Simulation summary

r2SCAN run on Au5 Pd4 Ti1 [P-1, No. 2] finished: average QTAIM charge of Ti = 1.63 e, average QTAIM charge of Pd = -0.11 e, average QTAIM charge of Au = -0.24 e
r²SCAN+rVV10 run on Cl5 H1 Pu1 [C2/c, No. 15] finished: average QTAIM charge of Pu = 2.24 e, average QTAIM charge of H = 0.42 e, average QTAIM charge of Cl = -0.53 e
r2SCAN run on Au1 Ir3 Sb4 Sr2 [P-4m2, No. 115] finished: average QTAIM charge of Sr = 1.44 e, average QTAIM charge of Ir = -1.13 e, average QTAIM charge of Au = -0.66 e, average QTAIM charge of Sb = 0.30 e
r²SCAN+U run on F12 Mn4 Sr1 [Im-3m, No. 229] finished: average QTAIM charge of Sr = 1.74 e, average QTAIM charge of Mn = 1.88 e, average QTAIM charge of F = -0.77 e
r2SCAN run on Mg1 Ni1 Sc4 [F-43m, No. 216] finished: average QTAIM charge of Sc = 1.00 e, average QTAIM charge of Mg = -0.62 e, average QTAIM charge of Ni = -2.81 e
r2SCAN run on ordered Ba0.7Ca0.3 [Amm2, No. 38] finished: average QTAIM charge of Ba = 0.28 e, average QTAIM charge of Ca = -0.64 e
r2SCAN run on Fe2 Nb8 Pd1 Sb4 [I-42m, No. 121] finished: average QTAIM charge of Nb = 0.69 e, average QTAIM charge of Fe = -0.77 e, average QTAIM charge of Pd = -0.52 e, average QTAIM charge of Sb = -0.87 e
r2SCAN run on B10 Rh1 Th2 [Pbam, No. 55] finished: average QTAIM charge of Th = 2.07 e, average QTAIM charge of Rh = -0.48 e, average QTAIM charge of B = -0.37 e
r²SCAN+rVV10 run on AlCrS3 [Cmc21] finished: average QTAIM charge of Al = 2.34 e, average QTAIM charge of Cr = 1.43 e, average QTAIM charge of S = -1.26 e
r2SCAN run on Bi1 La1 Pt4 [F-43m, No. 216] finished: average QTAIM charge of La = 1.64 e, average QTAIM charge of Pt = -0.54 e, average QTAIM charge of Bi = 0.52 e
r2SCAN run on C2 U1 Y1 [R-3m, No. 166] finished: average QTAIM charge of Y = 1.83 e, average QTAIM charge of U = 2.00 e, average QTAIM charge of C = -1.92 e
r2SCAN run on Au1 Na1 O2 [Cmcm, No. 63] finished: average QTAIM charge of Na = 0.89 e, average QTAIM charge of Au = 1.09 e, average QTAIM charge of O = -0.99 e
r²SCAN+U run on Cs2 F12 Ni3 V1 [R-3m, No. 166] finished: average QTAIM charge of Cs = 0.95 e, average QTAIM charge of Ni = 1.51 e, average QTAIM charge of V = 2.44 e, average QTAIM charge of F = -0.74 e
r2SCAN run on La1 Pd9 Y2 [P4/mmm, No. 123] finished: average QTAIM charge of La = 1.46 e, average QTAIM charge of Y = 1.74 e, average QTAIM charge of Pd = -0.55 e
r²SCAN+rVV10 run on Ba2 Ga1 Ir1 N1 [P4/mmm, No. 123] finished: average QTAIM charge of Ba = 1.20 e, average QTAIM charge of Ir = -0.27 e, average QTAIM charge of Ga = -0.88 e, average QTAIM charge of N = -1.26 e
r2SCAN run on Ge13 Ir4 Tb3 [Pm-3n, No. 223] finished: average QTAIM charge of Tb = 1.65 e, average QTAIM charge of Ir = -1.16 e, average QTAIM charge of Ge = -0.02 e
r²SCAN+rVV10 run on Ba1 K2 S4 Th1 [P2/m, No. 10] finished: average QTAIM charge of K = 0.81 e, average QTAIM charge of Ba = 1.45 e, average QTAIM charge of Th = 2.37 e, average QTAIM charge of S = -1.36 e
r2SCAN run on Au1 Cu1 Si1 [Fmmm, No. 69] finished: average QTAIM charge of Cu = 0.01 e, average QTAIM charge of Au = -0.51 e, average QTAIM charge of Si = 0.50 e
r2SCAN run on Rh2 Si1 Y1 [Cmcm, No. 63] finished: average QTAIM charge of Y = 1.81 e, average QTAIM charge of Rh = -1.28 e, average QTAIM charge of Si = 0.76 e
r²SCAN+rVV10 run on C4H10BN3 [P21/c, No. 14] finished: average QTAIM charge of C = 0.59 e, average QTAIM charge of H = -0.12 e, average QTAIM charge of B = 1.86 e, average QTAIM charge of N = -1.00 e
r²SCAN+U run on NiPdAlF6 [C2/c] finished: average QTAIM charge of Ni = 1.49 e, average QTAIM charge of Pd = 0.81 e, average QTAIM charge of Al = 2.63 e, average QTAIM charge of F = -0.82 e
r2SCAN run on B4 Mg1 Mo1 [Immm, No. 71] finished: average QTAIM charge of Mg = 1.69 e, average QTAIM charge of Mo = 1.00 e, average QTAIM charge of B = -0.67 e
r²SCAN+U+rVV10 run on Cl4 Cs1 Fe1 [Pnma, No. 62] finished: average QTAIM charge of Cs = 0.90 e, average QTAIM charge of Fe = 1.61 e, average QTAIM charge of Cl = -0.63 e
r2SCAN run on stannite-type Cu2CdSnS4 finished: average QTAIM charge of Cu = 0.54 e, average QTAIM charge of Cd = 0.92 e, average QTAIM charge of Sn = 1.51 e, average QTAIM charge of S = -0.88 e